Simulation summary

adsorbed ZrF<sub>2</sub> reacting with adsorbed H to give adsorbed ZrF plus adsorbed HF on the ZrSi<sub>2</sub>(021) surface (axes c < a < b) terminated by Si | harmonic transition-state theory on optB88-vdW//rev-vdW-DF2 (remark: the same calculation in rev-vdW-DF2 missed its lab check on barriers; the saddle is only one stage's, and another may be higher; DFT didn't follow the whole path) | log10 of the forward rate coefficient in s⁻¹ per surface site at 200 °C, for unit coverages of the reactants: -9.1 | log10 of the forward rate coefficient in s⁻¹ per surface site at 300 °C, for unit coverages of the reactants: -5.0 | log10 of the forward rate coefficient in s⁻¹ per surface site at 400 °C, for unit coverages of the reactants: -2.1 | 300 °C reverse rate constant per site at unit coverages, log10(k/s⁻¹): 11.3
tetragonal (P42/nmc) Hf0.5Zr0.5O2 with Ga on 3.12% of the cation sites and F on 1.56% of the anion sites, stress-free, one quasi-random Zr16Hf15GaO63F cell | HSE (remark: the same calculation in r2SCAN+rVV10 missed its lab check; the tetragonal cell is distorted, and is tetragonal only on average; functionals disagree widely) | mean static relative permittivity at constant strain: 28.2 | lowest principal static κ at fixed strain: 18.3 | intermediate principal static dielectric constant at constant strain: 30.7 | highest principal static relative permittivity at constant strain: 35.6
Ir(Me-amd)(CO)2 adsorbed on Ir(111) precovered with 11.2 Al per nm², 1.61 nm² cell, Me-amd: N,N'-dimethylacetamidinate | optB88-vdW//rev-vdW-DF2 (remark: the same calculation in rev-vdW-DF2 missed its lab check on clean surfaces; the surface itself rearranges; an adsorbed state may be short-lived; the search may have missed a lower arrangement of the layer) | adsorption energy ΔE<sub>ads</sub> (exothermic negative): -4.17 eV
amorphous In-Ga mixed oxide with a molar In-to-Ga ratio of 1:1, O atom (of those within 4 Å) whose 1s level changes most at an O vacancy (charge +2) | LAK with a full core hole on r2SCAN geometries (remark: such values missed their lab check; a learned potential made the glass; some sites aren't minima in HSE06; some sites include a lasting rearrangement of the glass) | photon energy at which the O K-edge absorption cross-section rises to 0.25 Mb (mean of 38 sites, 1 eV broadening, calibrated on the experimental ZnO peak): 531.80 eV | O K-edge onset (σ = 0.25 Mb, 1 eV broadening, calibrated to expt. ZnO peak, min. of 38 sites): 530.22 eV | O K-edge onset (σ = 0.25 Mb, 1 eV broadening, calibrated to expt. ZnO peak, max. of 38 sites): 532.95 eV | SD (1σ) of the O K-edge XANES onset energy over 38 sites: 0.58 eV | O K-edge XANES onset at 0.25 Mb (mean of the 10 sites with 2 In and 1 Ga nearest neighbours, broadened by 1 eV, energy scale aligned to the measured ZnO peak): 531.42 eV | O K-edge XANES onset at 0.25 Mb (mean of the 3 sites with 2 In and 2 Ga nearest neighbours, broadened by 1 eV, energy scale aligned to the measured ZnO peak): 532.44 eV
shorted capacitor of wurtzite Al0.67Sc0.33N (0001) on Mo(110) and under Ti-ended TiN(111), 8 cation planes thick, ordered alloy with zigzag chains of the rarer cation, bcc Mo and rock-salt TiN strained to fit the film, abrupt single-domain model, at the top electrode | r2SCAN+rVV10 (remark: this method missed its lab check; the top electrode is strained by up to 5.6%; includes any change in the interface's bonding) | Φ<sub>n</sub>(P away from electrode) − Φ<sub>n</sub>(P toward electrode): -1.11 eV | effective electrode screening length (λ<sub>eff</sub>): -0.044 Å
process H<sub>3</sub>PO<sub>4</sub> + SiH<sub>2</sub>(OH)(GeH<sub>3</sub>) → H<sub>2</sub>O + P(O)(OH)<sub>2</sub>(OSiH<sub>2</sub>GeH<sub>3</sub>) in the aqueous phase, purely implicit solvation in pure water, undissociated molecules at 1 M | PBE0-D3(BJ)/SMD//B3LYP-D4 (remark: checked against only a few measurements) | Gibbs free energy of reaction at 25 °C: 4.0 kJ mol⁻¹
reaction SiH<sub>3</sub>-OH + F⁻ (Si–O cleavage, aq), plus 3 explicit H2O, etchant conc. 1 M, proceeding associatively | r2SCAN-D4/SMD//B3LYP-D4 (remark: this method missed its lab check; the change with temperature is unreliable; rough, as its top isn't a saddle) | log10(k<sub>Eyring</sub>/s⁻¹) per bond at 80 °C with 1 mol/L etchant: 0.4
gaseous W(C2H4)(CO)5, name: pentacarbonyl(ethylene)tungsten | binary-encounter-Bethe (BEB) theory on G0W0 levels//ωB97X-D3(BJ) (remark: not checked against measurements) | electron-impact total ionization cross section (TICS) at 50 eV: 24.7 Å² | electron-impact total ionization cross section (TICS) at 70 eV: 26.7 Å² | electron-impact total ionization cross section (TICS) at 100 eV: 26.6 Å² | electron-impact total ionization cross section (TICS) at 200 eV: 21.9 Å² | electron-impact total ionization cross section (TICS) at 500 eV: 13.3 Å² | electron-impact total ionization cross section (TICS) at 1000 eV: 8.17 Å²